Calculated properties

trigonal AuNiPd2 in P3m1, no. 156
functional: PET-OMat-S (machine-learned potential)
Voigt–Reuss–Hill shear modulus: 42.19 GPa
Hill-averaged Young's modulus: 116.4 GPa
C11: 217.0 GPa
C12: 143.6 GPa
C13: 119.7 GPa
C33: 246.5 GPa

Ni3P2 in P-4m2, +2% uniaxial strain along [100]
functional: optB88-vdW
density of electronic states g(E) within roughly 0.2 eV on either side of the Fermi level: 0.748 states/eV per atom